{"compound": "Cl loss from AlCl3* to give AlCl2* and Cl* on the Al-terminated (110) facet of Al3Ta already carrying 7.2 Br adatoms per nm²", "system": "periodic surface cell of 1.4 square nanometres", "method": "r2SCAN+rVV10//rev-vdW-DF2", "remark": "the same calculation in rev-vdW-DF2 missed its lab check on clean surfaces' barriers; the surface itself rearranges; the layer has a lower arrangement that the search missed; may include a further rebuilding of the surface", "ETS − EIS, with the adsorbed reactant as initial state [eV]": 0.90}
{"compound": "hydroxylated bixbyite In2O3(111), with 3.4 bridging OH per nm²", "system": "surface O atom (bonded to 3 In, and to In of the adsorbate; 0.4 Å below the adsorbate-free surface's top heavy atom) beside the adsorbed product of the step O-H* + InMe3 → O-InMe2* + CH4, coverage 0.56 per nm²", "method": "r2SCAN on r2SCAN+rVV10 geometries", "remark": "the product may have lower forms", "ground-state Bader charge of O [e]": -1.29, "Bader charge on O in the core-hole state, including the charge of the hole [e]": -0.82}
{"compound": "amorphous Al2O3 on amorphous InGaZn4O7", "system": "Al atom (bonded to 3 O at 1.77 to 1.79 Å and 1 N at 1.78 Å; bonded to the added N; 5.1 Å into the amorphous Al2O3 from the interface) at an O vacancy with added N (charge -1; 5.3 Å into the amorphous Al2O3 from the interface) in a stack", "method": "HSE06 ΔSCF", "remark": "atoms' shifts narrowly missed their lab check; one small model of the interface; the frozen core made Al's shifts 12% off in test molecules", "ΔEB(Al 2p) relative to the same atom in the defect-free system [eV]": -1.32}
{"compound": "an antiparallel bilayer of GaSe-type AlSe on GaSe in AbbA BaaB stacking", "system": "sites lettered from the bottom, anions in capitals, strained to a common lattice", "method": "rev-vdW-DF2", "remark": "not checked against measurements; sensitive to the choice of valence shells", "interlayer spacing d (between the facing atomic planes) [Å]": 3.270}
{"compound": "gaseous methyltrioxorhenium (ReO3Me)", "system": "C atom (bonded to 3 H and Re), single molecule in vacuum", "method": "all-electron r2SCAN ΔSCF on r2SCAN+rVV10 geometries", "remark": "its lab check passed, but lacked some of these elements", "shift in C 1s core ionisation energy relative to carbon attached to 4 H in CH4 gas [eV]": 0.66}
{"compound": "neutral-water hydrolysis of the Si-N bond of Si(NH2)2-NH in the Si(NH2)2NH(SiH2NH)3 ring (a silicon nitride cluster)", "system": "microsolvated by 3 additional waters, in pure water, associative channel", "method": "B3LYP-D4/C-PCM", "remark": "this method missed its lab check; ωB97M-V's Si-N barriers are far below those from measured etch rates", "rise in G at 25 °C evaluated between the same two points as the ωB97M-V barrier [kJ/mol]": 79.6}
{"compound": "the reactant complex of the gas-phase ligand exchange TaH3Cp2 + AlH3 → TaH4Cp + AlH2Cp", "system": "singlet", "method": "PW6B95-D3(BJ)//ωB97X-D3(BJ)", "remark": "not checked against measurements", "H − H(separated reactants) at 298 K [kJ/mol]": -98.9}
{"compound": "4H-carborundum", "system": "C vacancy adjacent to a substitutional F impurity at the C site (V_C–F_C), both defects at cubic (k) sites of the C sublattice, net magnetic moment 0 μB at q = +1 and 1 μB at q = 0, not the lowest-energy form but a metastable one at q = +1", "method": "DFT-r2SCAN", "remark": "such values missed their lab check", "reorganisation energy λ for q = +1, starting at the q = 0 equilibrium geometry [eV]": 0.57, "reorganisation energy λ for q = 0, starting at the q = +1 equilibrium geometry [eV]": 0.53}
{"compound": "V/Cu(100) (single adatom)", "method": "r2SCAN+rVV10", "energy change when the adatom swaps with a surface atom [eV]": -0.334}
{"compound": "Ni3Si", "space_group": "Pm-3m", "system": "Ru on Si's site", "method": "DFT-r2SCAN", "partial charge on ruthenium from Bader analysis [e]": 0.02, "Ru site moment, m(Ru) [μB]": 1.45, "relaxation volume [Å³]": 5.2, "shortest ruthenium-nickel distance [Å]": 2.49}
{"compound": "monoclinic hafnium(IV) oxide", "system": "O vacancy adjacent to a substitutional W impurity at the Hf site (V_O–W_Hf), O site of CN 3 (mean O–Hf 2.08 Å), net spin 2 μB at charge +2, 1 μB at charge +1, metastable at charges +2 and +1", "method": "DFT-HSE06", "remark": "such values missed their lab check", "luminescence band width at 0 K for capture of an electron by the defect with charge +2 [eV]": 0.45}
{"compound": "reaction Ir(hfac)(CO)2(g) + 5/3 O3(g) → Ir(s) + 5/2 CF2O(g) + 2 CO2(g) + 5/2 CO(g) + HF(g)", "system": "hfac: hexafluoroacetylacetonate", "method": "rev-vdW-DF2", "remark": "this method missed its lab check, putting depositions too far uphill", "electronic energy change of the reaction, ΔE [eV]": -10.73, "ΔG_rxn (200 °C, each gas at 1 bar) [eV]": -14.90, "ΔG_rxn (300 °C, each gas at 1 bar) [eV]": -15.71, "ΔG_rxn (400 °C, each gas at 1 bar) [eV]": -16.52}
{"compound": "bare Rh(111)", "system": "ordered monolayer of the carboxylic acid C3H6O2 (R-COOH → RCOO* + ½ H2, R = ethyl), 5.36 molecules per nm², 1 per cell", "method": "BEEF-vdW on rev-vdW-DF2 geometries", "remark": "not checked against measurements", "grafting energy per molecule from the vapour onto the ungrafted surface (favourable when negative) [eV]": -0.58, "φ (uncoated substrate) [eV]": 5.36}
{"compound": "hydroxylated m-ZrO2(-111) (4.5 μ-OH per nm²)", "system": "band of the bend of OH bonded to Hf and two Zr (the lower in wavenumber of 2 such; one mode per cell) at the reacting site before the step O-HfCl3* + H2O → O-HfCl2(OH)* + HCl (earlier: HfCl4 binds at O-H and loses Cl as HCl), slab model with a cell area of 1.3 nm²", "method": "r2SCAN+rVV10", "remark": "such values missed their lab check in r2SCAN+rVV10", "band position (harmonic approximation) [1/cm]": 651, "harmonic band position after H → D exchange [1/cm]": 495}
{"compound": "the reaction HCHO* → HCO* + H* on Mo(110) precovered with 2.3 (Cp) per nm²", "system": "1.75 nm² cell", "method": "optB88-vdW//rev-vdW-DF2", "remark": "not checked against measurements", "ΔEr (each adsorbed species calculated separately) [eV]": -0.36}
{"compound": "SiH3N(CH3)2 adsorbed on the Ni/Si-terminated (111) surface of NiSi precovered with 0.6 iPr-dad per nm²", "system": "1.54 nm² cell, iPr-dad: 1,4-diisopropyl-1,4-diazabutadiene", "method": "rev-vdW-DF2", "remark": "this method missed its lab check on clean surfaces; an adsorbed state may be short-lived", "binding energy to the surface (negative if bound) [eV]": -1.27}